Simulation summary

Cu2CdI2Br2 (space group P2) / r2SCAN+rVV10 shifted to the HSE06 gap / static index of refraction (electronic only): 2.13 / clamped-ion dielectric permittivity ε(∞): 4.52 / refractive index at a wavelength of 589 nm: 2.25 / long-wavelength birefringence: 0.047 / Δn at 589 nm: 0.063 / lowest photon energy with direct absorption coefficient α_dir ≥ 1 μm⁻¹: 2.40 eV